DFT results

| Formula | Method | Y–Cl interatomic distance for the bond that reacts in the first reactant [angstrom] | First-reactant Mayer bond order for the Y–Cl bond that undergoes reaction | Y partial charge in the first reactant (Hirshfeld scheme) [e] | Length of the reacting H–O bond in the second reactant [angstrom] | MBO of the reacting H–O bond in reactant 2 |
|---|---|---|---|---|---|---|
| the gas-phase protolysis YCl3 + H2O2 → Y(OOH)Cl2 + HCl | ωB97X-D3(BJ) | 2.43 | 1.02 | 0.87 | 0.97 | 0.98 |